DFT results

PBEsol predicts that tetragonal Ti₂FeIr₂CuGa₂ (P4̄m2) has a density of states within about 0.2 eV of the Fermi energy of 0.597 states/eV per atom, a G_H of 71.68 GPa, a Young's modulus E in the Hill approximation of 193.7 GPa, a single-crystal elastic constant C11 of 338.9 GPa, a single-crystal elastic constant C12 of 116.0 GPa and a single-crystal elastic constant C13 of 196.3 GPa. r2SCAN predicts that cubic CuSn₂ (Fm3̄m) (remark: doubtful) has a density of states within about 0.2 eV of the Fermi energy of 0.473 states/eV per atom and a Fermi velocity averaged over the Fermi surface of 11.12 10⁵ m/s. r2SCAN gives monoclinic HfZr₂N (C2) (uniaxial strain ε = +0.5% along [100]) a density of states within about 0.2 eV of the Fermi energy of 0.448 states/eV per atom, a strain energy E_s of 0.268 meV atom⁻¹ and an axial stress under uniaxial loading (tensile positive) of 0.899 GPa. HSE06 gives rhombohedral Lu₂SiS (R3̄m) a density of states within about 0.2 eV of the Fermi energy of 0.170 states/eV per atom, a Fermi velocity averaged over the Fermi surface of 6.082 10⁵ m/s, a G_H of 48.44 GPa, a Young's modulus E in the Hill approximation of 119.0 GPa, a single-crystal elastic constant C11 of 122.7 GPa and a single-crystal elastic constant C12 of 43.98 GPa. PBEsol gives vanadium aluminum carbide MAX phase (ε_biax = -0.5% in the (101̄0) plane) a density of states within about 0.2 eV of the Fermi energy of 0.545 states/eV per atom, a strain energy E_s of 0.768 meV atom⁻¹ and a ⟨σ_∥⟩ (tension positive) of -2.062 GPa. SCAN+rVV10 gives hexagonal Ni₃In₂Bi (P6/mmm) a density of states within about 0.2 eV of the Fermi energy of 0.654 states/eV per atom. HISS predicts that hexagonal Ni₂Ge (dinickel germanide) (P6₃/mmc) (ε_biax = -0.5% in the (112̄0) plane) has a density of states within about 0.2 eV of the Fermi energy of 0.362 states/eV per atom, a strain energy E_s of 0.473 meV atom⁻¹ and a ⟨σ_∥⟩ (tension positive) of -1.241 GPa. r2SCAN+SOC predicts that LaAgGa2 (R-3m) has a density of states within about 0.2 eV of the Fermi energy of 0.412 states/eV per atom and a Fermi velocity averaged over the Fermi surface of 6.057 10⁵ m/s. HSE12s predicts that tetragonal Ti₃Pd₅ (P4/mmm) (ε_biax = +1.6% in the (110) plane) (remark: doubtful: the k-mesh, or the interpolation on it, may be too coarse) has a density of states within about 0.2 eV of the Fermi energy of 0.442 states/eV per atom. PBEsol+SOC predicts that WMoPt4 (P4/mmm) (+0.8% uniaxial strain along [001]) has a density of states within about 0.2 eV of the Fermi energy of 0.675 states/eV per atom. HSE06 gives rock-salt ZrN (Fm-3m) a density of states within about 0.2 eV of the Fermi energy of 0.284 states/eV per atom and a Fermi velocity averaged over the Fermi surface of 11.86 10⁵ m/s. HSE06 predicts that cubic HgNi (Pm3̄m) has a density of states within about 0.2 eV of the Fermi energy of 0.396 states/eV per atom and a Fermi velocity averaged over the Fermi surface of 8.804 10⁵ m/s. r2SCAN+SOC gives trigonal Cd₂Zn₃ (P3̄m1) a density of states within about 0.2 eV of the Fermi energy of 0.210 states/eV per atom. r2SCAN predicts that tetragonal germanium phosphide has a density of states within about 0.2 eV of the Fermi energy of 0.192 states/eV per atom, a Fermi velocity averaged over the Fermi surface of 15.61 10⁵ m/s, a G_H of 58.56 GPa, a Young's modulus E in the Hill approximation of 143.1 GPa, a single-crystal elastic constant C11 of 243.1 GPa and a single-crystal elastic constant C12 of 36.89 GPa. r2SCAN gives hexagonal BaCuBi (P6̄m2) a density of states within about 0.2 eV of the Fermi energy of 0.196 states/eV per atom and a Fermi velocity averaged over the Fermi surface of 1.945 10⁵ m/s. rSCAN gives orthorhombic Co₄HfNbSi₄ (Cmmm) (uniaxial strain ε = +2.4% along [100]) a density of states within about 0.2 eV of the Fermi energy of 0.470 states/eV per atom. PBEsol predicts that cubic Ru₂Si (Fm3̄m) (12 GPa) has a density of states within about 0.2 eV of the Fermi energy of 1.021 states/eV per atom and a Fermi velocity averaged over the Fermi surface of 5.298 10⁵ m/s. HSE12s gives trigonal Cu₂HfP₂ (P3̄m1) (4 GPa) a density of states within about 0.2 eV of the Fermi energy of 0.075 states/eV per atom. HSE06 gives rhombohedral Ta₂Ti₂C₃ (R3m) a density of states within about 0.2 eV of the Fermi energy of 0.258 states/eV per atom. r2SCAN gives orthorhombic Ti₄Si₃Ge (Cmmm) a density of states within about 0.2 eV of the Fermi energy of 0.506 states/eV per atom. LDA gives rhombohedral ZnGeSe₃ (R3̄) (remark: doubtful: it relaxed to a cell whose proportions differ from the given one's by over 8%) a density of states within about 0.2 eV of the Fermi energy of 0.127 states/eV per atom, a G_H of 15.67 GPa, a Young's modulus E in the Hill approximation of 42.00 GPa, a single-crystal elastic constant C11 of 131.3 GPa, a single-crystal elastic constant C12 of 57.17 GPa and a single-crystal elastic constant C13 of 20.37 GPa. HSE06 predicts that tetragonal LaAu₂Ge₂ (I4/mmm) has a density of states within about 0.2 eV of the Fermi energy of 0.210 states/eV per atom. r2SCAN-L predicts that tetragonal Y₂IrSi₂ (P4/mbm) has a density of states within about 0.2 eV of the Fermi energy of 0.496 states/eV per atom. r2SCAN predicts that ScZrTi2As2 (I4mm) (on the lattice of ScZrTi2Sb2) has a density of states within about 0.2 eV of the Fermi energy of 0.800 states/eV per atom. r2SCAN+rVV10 predicts that tetragonal Cu₃ZnAl₂ (P4/mmm) has a density of states within about 0.2 eV of the Fermi energy of 0.189 states/eV per atom. optB88-vdW gives cubic Co₃PtMn₄ (Im3̄m) a density of states within about 0.2 eV of the Fermi energy of 0.708 states/eV per atom, a spin polarisation near the Fermi level of 80.87 % and a largest local magnetic moment (spin contribution) of 3.179 Bohr magnetons. HSE06 predicts that hexagonal VIrCo (P6₃/mmc) has a density of states within about 0.2 eV of the Fermi energy of 0.432 states/eV per atom, a G_H of 172.4 GPa, a Young's modulus E in the Hill approximation of 438.5 GPa, a single-crystal elastic constant C11 of 566.0 GPa, a single-crystal elastic constant C12 of 227.1 GPa and a single-crystal elastic constant C13 of 174.1 GPa. r2SCAN gives tetragonal TaPd₂In (P4/mmm) a density of states within about 0.2 eV of the Fermi energy of 0.630 states/eV per atom, a Fermi velocity averaged over the Fermi surface of 5.122 10⁵ m/s, a directionally averaged bare plasma frequency of 6.076 eV, an in-plane Drude plasma frequency of 6.250 eV, a ħω_p,c of 5.712 eV and a ρ × λ (directional average) of 8.819 10⁻¹⁶ Ω m². LDA gives hexagonal Li₅Pd (P6̄2m) a density of states within about 0.2 eV of the Fermi energy of 0.345 states/eV per atom. PBEsol predicts that rhombohedral MgZn₃S₂Se₂ (R3̄m) has a density of states within about 0.2 eV of the Fermi energy of 0.129 states/eV per atom. PBEsol gives Sc2GeTe (R-3m) a density of states within about 0.2 eV of the Fermi energy of 0.196 states/eV per atom, a Fermi velocity averaged over the Fermi surface of 5.858 10⁵ m/s, a G_H of 41.91 GPa, a Young's modulus E in the Hill approximation of 105.7 GPa, a directionally averaged bare plasma frequency of 2.771 eV and an in-plane Drude plasma frequency of 2.844 eV. PBEsol gives orthorhombic NbCu (Cmcm) (with the lattice vectors of NbIr) a density of states within about 0.2 eV of the Fermi energy of 1.010 states/eV per atom, a Fermi velocity averaged over the Fermi surface of 2.605 10⁵ m/s, a directionally averaged bare plasma frequency of 3.789 eV and a ρ × λ (directional average) of 11.35 10⁻¹⁶ Ω m².